DFT results

With ωB97M-V//r2SCAN+rVV10, we obtain for W(CO)₆ adsorbed on H-terminated 4H-SiC(0001), with one H on each top Si atom (coverage 1.02 per nm², intact) (remark: not checked against measurements) an adsorbate binding energy E_b (more negative = stronger binding) of -0.37 eV.

With RPBE//rev-vdW-DF2, we obtain for CH3 adsorbed on Al-terminated RuAl(100) precovered with 1.9 PF3 per nm² (1.07 nm² cell) (remark: the same calculation in rev-vdW-DF2 missed its lab check on clean surfaces) an adsorption energy ΔE_ads (exothermic negative) of -1.82 eV and an adsorption energy relative to that on the clean surface (positive = destabilized) of 0.21 eV.

Calculations on Al(CH₃)₃ adsorbed on the Al-terminated Al₃Ti(110) surface pre-covered by 17.9 Ti nm⁻² (1.4 nm² cell) with rev-vdW-DF2 (remark: this method missed its lab check on clean surfaces; the surface itself rearranges; the program warned about an electronic state; an adsorbed state may be short-lived; it may split as it lands) yield an adsorption energy ΔE_ads (exothermic negative) of -3.27 eV.

With RPBE//rev-vdW-DF2, we obtain for AlCl3 adsorbed on Al/Ir-terminated IrAl(110) precovered with 7.8 Cl per nm² (1.02 nm² cell) (remark: the same calculation in rev-vdW-DF2 missed its lab check on clean surfaces; an adsorbed state may be short-lived; it may split as it lands) an adsorption energy ΔE_ads (exothermic negative) of 2.65 eV and an adsorption energy relative to that on the clean surface (positive = destabilized) of 3.73 eV.

Calculations on AlH2(iPr-amd) adsorbed on Al-terminated NiAl(100) (iPr-amd: N,N'-diisopropylacetamidinate) with r2SCAN+rVV10//rev-vdW-DF2 (remark: the same calculation in rev-vdW-DF2 missed its lab check; some starts fell apart, so it may be short-lived) yield an adsorption energy ΔE_ads (exothermic negative) of -3.36 eV and a ΔE_form (ref. Al(s), CH₄(g), NH₃(g), H₂(g)) of 3.81 eV.

With r2SCAN+rVV10//rev-vdW-DF2, we obtain for AlCl₃ adsorbed on the Al-terminated Al₃Ta(110) surface pre-covered by 8.6 F nm⁻² (1.4 nm² cell) (remark: the same calculation in rev-vdW-DF2 missed its lab check on clean surfaces; the surface itself rearranges) an adsorption energy ΔE_ads (exothermic negative) of -1.43 eV.

Calculations on SiHCl₃ adsorbed on the hydroxylated (0001) surface of wurtzite ZnO with 5.6 bridging OH per nm² (coverage 0.92 per nm², intact) with rev-vdW-DF2//r2SCAN+rVV10 (remark: not checked against measurements; the slab has an unscreened polarization field; at best metastable, as a reacted form is lower in r2SCAN+rVV10; a bond of the surface opens) yield an adsorbate binding energy E_b (more negative = stronger binding) of -1.52 eV.

With rev-vdW-DF2, we obtain for HI adsorbed on the (0001) surface of ruthenium precovered with 1.3 hfac per nm² (1.59 nm² cell, hfac: hexafluoroacetylacetonate) (remark: this method missed its lab check on clean surfaces) an adsorption energy ΔE_ads (exothermic negative) of -1.03 eV.

With RPBE//rev-vdW-DF2, we obtain for N₂ adsorbed on Mo(110) with a precoverage of 1.8 CH₂CHCHCH₂ nm⁻² (1.12 nm² cell) (remark: the same calculation in rev-vdW-DF2 missed its lab check on clean surfaces; the layer has a lower arrangement that the search missed) an adsorption energy ΔE_ads (exothermic negative) of -0.78 eV and an adsorption energy relative to that on the clean surface (positive = destabilized) of -0.01 eV.

Calculations on NH2 adsorbed on bare Si(111), with adatoms and rest atoms (2×2) (coverage 0.65 per nm², intact) with RPBE-D3//r2SCAN+rVV10 (remark: the same calculation in r2SCAN+rVV10 missed its lab check; the gap nearly closes, so it's sensitive to the cell and method) yield an adsorbate binding energy E_b (more negative = stronger binding) of -3.33 eV.

With rev-vdW-DF2//r2SCAN+rVV10, we obtain for Sn(NMe2)4 adsorbed on a free monolayer of WSe2 (coverage 0.66 per nm², intact) (remark: not checked against measurements) an adsorbate binding energy E_b (more negative = stronger binding) of -0.65 eV.

With rev-vdW-DF2, we obtain for WOF4 adsorbed on Si-terminated tetragonal WSi2(112) precovered with 18.5 W per nm² (1.24 nm² cell) (remark: this method missed its lab check on clean surfaces; an adsorbed state may be short-lived; it may split as it lands; the layer is metastable) an adsorption energy ΔE_ads (exothermic negative) of -5.42 eV.